HISS gives N on O's site in HfO2 (Pca21) (on the O site with 3 Hf neighbours at a mean 2.10 Å, net spin 0 μB at charge +3 and 1 μB at charge +2) (remark: it has rearranged away from the named sites; a lower electronic state was found; one vibration describes it poorly; such values missed their lab check) a S (q = +3, from the q = +2 geometry) of 35, an effective phonon energy ħΩ in charge state +3, along the +3/+2 configuration coordinate of 78 meV, a S (q = +2, from the q = +3 geometry) of 110 and an effective phonon energy ħΩ in charge state +2, along the +3/+2 configuration coordinate of 36 meV.
PBEsol on rescaled r2SCAN geometries gives one additional O atom incorporated in an amorphous Cu50Ta50 matrix (ensemble average over cells, no zero-point contribution) (remark: not checked against measurements; for H in metallic glasses such barriers are mostly above the measured ones; a learned potential made the glass) a permeability activation energy EΦ per atom referenced to ³O2(g) of -2.22 eV.
HSE06 hybrid DFT gives Nb on Cd's site in Mg3CdTe4 (P-43m) (an ordered alloy, with the pure elements as reservoirs) (remark: a hybrid suits this metal reservoir poorly; not checked against measurements) a defect formation energy E^f for a mid-gap Fermi level of 1.88 eV, a q minimizing the formation energy E_f(q) at EF = Eg/2 above the VBM of 1 e, a formation energy (charge +2, Fermi level at VBM) of 0.30 eV, a formation energy (charge +1, Fermi level at VBM) of 0.50 eV and a formation energy (charge 0, Fermi level at VBM) of 2.35 eV.
TASK on r2SCAN geometries predicts that AlAs (F-43m) with Cd on 6.25% of the Al sites (1.4×10²¹ cm⁻³) (periodic array of neutral dopants, at the undoped r2SCAN lattice, no spin-orbit coupling) (remark: not checked against measurements; the mass is rough, as the band is strongly mixed) has a relative band velocity at EF (doped/undoped, with the dopant-array band-folding correction) of 0.96.
LC-ωPBE-D3(BJ)/SMD//B3LYP-D4 predicts that OH⁻ attack on a SiF3-OSi(OH)3 cluster representing SiO2 with Si–O bond rupture in aqueous medium (associative attack at 1 molar etchant, with 6 more water molecules included explicitly) (remark: this method missed its lab check) has a ΔG(separated reactants → reactant complex) at 25 °C of -27.1 kJ mol⁻¹, a G(TS1) − G(separated reactants) for Si–O formation at 25 °C of -25.4 kJ mol⁻¹, a G(first intermediate, adduct) − G(separated reactants) at 25 °C of -42.9 kJ mol⁻¹, a free energy of the second transition state (2 hydrogen transfers) with respect to the isolated reactants at 25 °C of -42.4 kJ mol⁻¹, a Gibbs free energy change from the separated reactants to the second intermediate, an adduct, at 25 °C of -88.1 kJ mol⁻¹ and a free energy of the Si–O bond-forming transition state TS3 relative to the isolated reactants at 25 °C of -58.8 kJ mol⁻¹.
rev-vdW-DF2 on r2SCAN+rVV10 geometries gives the reaction As-Se + HF → As-F + H-Se of one molecule with one As-Se bond in As2Se3 with an amorphous structure (attack on the As of an AsSe3 unit at one 2.49 Å bond chosen for a low saddle point, leaving Se shared by 2 As with a bridging angle of 90°) (remark: the same calculation in r2SCAN+rVV10 missed its lab check on reaction energies; a learned potential made the glass) a reaction energy ΔE referenced to the isolated molecule and the bare glass, negative if favorable of 0.31 eV.
r2SCAN meta-GGA gives an O atom (bonded to 2 In and 1 Ga; 2.54 Å from the defect) at interstitial H (charge -1; as H on metal; nearest metals In at 1.8 Å, In at 2.1 Å, Ga at 2.7 Å, In at 3.2 Å and Ga at 3.4 Å) in indium gallium oxide (amorphous, 1 In per 1 Ga) (remark: not checked against measurements; a learned potential made the glass; usually not the lowest form at this charge; includes a lasting rearrangement of the glass; without the cell's charged background, about 0.2 eV higher per unit of positive charge; with the core hole its sign may differ) an initial-state ΔBE(O 1s) vs. the O mean in the defect-free film of 0.10 eV and an O 1s BE shift (initial state only, same atom, defective minus pristine) of -0.11 eV.
HSE06 hybrid DFT gives Ag substituting for Sn in rutile tin dioxide (charge -1, spin 1, about D2h symmetry, nucleus: O with 2 Sn at 2.02 Å and 1 Ag at 2.14 Å, 2.14 Å from the atom with the most spin, mean of 4 alike) a smallest-magnitude principal value of the ¹⁷O hyperfine tensor of -22.7 MHz, a ¹⁷O principal hyperfine coupling constant (middle by magnitude) of -23.1 MHz, a largest-magnitude principal value of the ¹⁷O hyperfine tensor of -67.9 MHz and a core-polarisation term of the isotropic ¹⁷O HFCC of 12.2 MHz.
harmonic transition-state theory on optB88-vdW//rev-vdW-DF2 gives SiCl3CH3(ads) → SiCl2CH3(ads) + Cl(ads) on Si-terminated Mo5Si3(110) (remark: the same calculation in rev-vdW-DF2 missed its lab check on barriers) a log10(k1/s⁻¹), forward step, T = 200 °C of 5.2, a log10(k1/s⁻¹), forward step, T = 300 °C of 6.4, a log10(k1/s⁻¹), forward step, T = 400 °C of 7.2, a base-10 logarithm of the per-site reverse rate constant in s⁻¹ at 300 °C and unit coverages of -3.9 and a log10 of the reaction probability per gas-surface collision at 300 °C of -5.4.
G0W0@ωB97X-D3(BJ)//ωB97X-D3(BJ) gives gaseous AlFI (name: fluoroiodoaluminium) (remark: not checked against measurements) an ionization energy of occupied level 1, counted from the highest, degenerate levels grouped of 8.9 eV, an ionization energy of occupied level 2, counted from the highest, degenerate levels grouped of 10.4 eV, an ionization energy of occupied level 3, counted from the highest, degenerate levels grouped of 12.2 eV, an ionization energy of occupied level 4, counted from the highest, degenerate levels grouped of 12.9 eV, an ionization energy of occupied level 5, counted from the highest, degenerate levels grouped of 15.2 eV and an ionization energy of occupied level 6, counted from the highest, degenerate levels grouped of 16.7 eV.
RPBE on r2SCAN geometries gives Ru substituting for Si in titanium disilicide (Cmcm) (most stable of the symmetry-inequivalent sites) (remark: not checked against measurements) a defect formation energy of dissolved Ru, chemical potentials fixed by bulk Ru and bulk Si of -0.07 eV.
r2SCAN+rVV10 on rescaled rev-vdW-DF2 geometries gives nitrogen in-diffusion at the stepped Ir(211) surface (most weakly bound atom of a 5.5 atoms/nm² N adlayer (4 per cell), the rest remaining adsorbed, from its most stable subsurface site within 2.15 Å of the surface to its most stable site at a depth of 2.15–4.3 Å) (remark: not checked against measurements) an overall activation energy (no ZPE) of 2.63 eV.
DLPNO-CCSD(T)/CBS//B3LYP-D4 plus ωB97M-V/SMD solvation gives the aqueous oxidation of the Si-H bond of SiH(CH3)2-H (a cluster model of hydrogen-rich SiC or SiCO) by HO2⁻ (etchant conc. 1 M, single-step oxidation, 3 added explicit H₂O) (remark: this method missed its lab check; the change with temperature is unreliable) a lg(k/s⁻¹) per bond from Eyring theory at 80 °C and c(etchant) = 1 mol/L of 0.3.
optB88-vdW//rev-vdW-DF2 gives Al(N(CH3)2)3 adsorbed on Al-terminated θ-CuAl2(001) precovered with 6.6 I per nm² (slab cell with a surface area of 1.83 nm²) (remark: the same calculation in rev-vdW-DF2 missed its lab check on clean surfaces; it binds differently on the clean surface) a change in adsorbate binding energy from the clean surface (positive = weakened, negative = strengthened) of 1.82 eV.
binary-encounter-Bethe (BEB) theory on G0W0 levels//ωB97X-D3(BJ) gives gaseous Si(NMe2)(OMe) (name: (dimethylamido)(methoxo)silicon) (remark: this method missed its lab check) a maximum total electron-impact ionization cross section of 16.7 Å².
r2SCAN meta-GGA predicts that the Cl-O pair (Cl on Ni's site and O off-centre on a vacant Ni site) in NiAl (Pm-3m) (CsCl type structure, 108-site supercell, 3.03 Å apart, on lattice sites 2.86 Å apart, sharing no host neighbours, O beside 4 Al and 1 Ni) (remark: not checked against measurements; may include binding to the vacancy beside O; the interaction reaches far, so further shells and periodic images may matter) has a binding energy (positive for attraction) of 0.684 eV.
transition-state theory on r2SCAN+rVV10 gives the reaction Si-C + HBr → Si-Br + H-C of one molecule with one Si-C bond in non-crystalline silicon oxycarbide containing 9 atom % C but no H (simulation cell Si42C10O64) (for one 1.97 Å bond taken because it yields a low product, the attacked Si being bonded to 3 O and 1 C and the leaving C to 4 Si, with angles of 100°, 110° and 111° to that bond) (remark: not checked against measurements; the glass is a bond-switching model; other bonds change too; may be several orders of magnitude too high; the highest of 2 saddles; a higher saddle may lie on the way; no tunnelling or back reaction) a decadic logarithm of the rate coefficient in s⁻¹ for a molecule in the site neighbouring the bond at 25 °C of -20.6 and a log10 of the reaction rate per bond in s⁻¹ at 25 °C, in equilibrium with the gas at 1 bar of -20.9.
PBE0-D3(BJ)//ωB97X-D3(BJ) gives the gas-phase reaction Ru(C2H5)Cp(CO)2 + Si(OH)2(OSiH3)2 → Ru(OSi(OH)(OSiH3)2)Cp(CO)2 + C2H6 (second reactant: a molecular model of a geminal silanol; surface modeled: silica) (remark: not checked against measurements; DFT didn't confirm the whole path) an enthalpy of the singlet transition state for step 1 of 2 relative to the separated reactants at 298 K of 117.7 kJ mol⁻¹.
DD-PBE0 on HSE06 geometries gives Cl substituting for O neighboring Si substituting for Zr in monoclinic zirconia (charge 0, spin 1/2, on the O site with 3 Zr at a mean 2.09 Å, about C1 symmetry, nucleus: Si with 5 O at 1.72 to 1.86 Å and 1 Cl at 2.35 Å, part of the defect, 4.67 Å from the atom with the most spin) (remark: this charge is never the stable one) a spin-up minus spin-down electron count in the atom's Voronoi cell of 0.000 electrons.
r2SCAN meta-GGA predicts that wurtzite-phase CdS (P6_3mc) with an In concentration of 2.8×10²⁰ cm⁻³ (1.39% of the Cd sites) (ordered doping with neutral centers, lattice parameters constrained to undoped r2SCAN+rVV10 values, excluding spin-orbit coupling) (remark: the same calculation in HSE06 missed its lab check) has a ΔEBM (pristine host, rigid-band model, equal electron density) of 0.768 eV, an optical effective mass of the undoped host in the rigid-band approximation at the same electron concentration of 0.305 m0 and an unscreened Drude plasma frequency of the pure host with equivalent rigid-band electron doping of 1.12 eV.
r2SCAN meta-GGA predicts that tantalum trialuminide (I4/mmm) (D0₂₂ type, tensile loading along [001] superimposed on 8 GPa hydrostatic pressure held fixed, remaining stresses relaxed, stress and strain referred to the pressurized reference state) has a σ_true (tension, ε = 15%) of 35.0 GPa.
r2SCAN with HSE06 band edges predicts that Ir on Zn's site in MgZnO2 (Pmc21) (an ordered alloy) has a 0–0 transition energy for electron capture starting from charge state +2 of 2.12 eV, a lattice relaxation energy for electron capture by the +2 charge state of 1.00 eV, an average phonon energy for electron capture in charge state +2 of 74 meV, a lower limit of the Huang-Rhys parameter for electron capture at q = +2 of 13.5, a classical electron capture barrier ΔEb (initial charge +2) of 0.31 eV and a PL band width W(300 K) for electron capture by the +2 state of 0.68 eV.
r2SCAN+rVV10 gives the etch step *OH + *OH → *O + H2O(g) (H2O forming from OH and a neighbouring OH; once the site has reacted with 2 HCl) on clean (110) surface of IrO2 (1.20 nm² slab cell) (remark: not checked against measurements; a structure isn't fully relaxed; the initial surface may have a lower form) an E_rxn to the isolated products of 3.84 eV.
LAK on r2SCAN geometries gives an O atom (neighbours Zn at 1.95 Å (which has 5 O), Ga at 1.95 Å (5 O), In at 2.06 Å (6 O); 2.4 Å from the defect) at interstitial H (charge -1; as H on metal; nearest metals Ga at 1.7 Å, In at 1.8 Å, Zn at 3.0 Å, In at 3.0 Å and Zn at 3.1 Å) in a-InGaZnO (In:Ga:Zn = 2:1:2) (remark: such values missed their lab check; a learned potential made the glass; usually not the lowest form at this charge; includes a lasting rearrangement of the glass) a ¹⁷O quadrupolar coupling constant C_Q of 4.77 MHz and an asymmetry ηQ of the quadrupole coupling tensor of 0.41.